Computed values

ωB97M-V//ωB97X-D3(BJ) run on gaseous Co(CO)2(NO)(NCMe), name: (acetonitrile)dicarbonyl(nitrosyl)cobalt (remark: spin-contaminated) finished: cobalt 3d content of the orbital vacated by vertical electron removal = 48 %, nitrogen 2p content of the orbital vacated by vertical electron removal = 24 %, oxygen 2p content of the orbital vacated by vertical electron removal = 18 %, r.m.s. radius of the orbital that loses an electron on vertical ionisation = 1.6 Å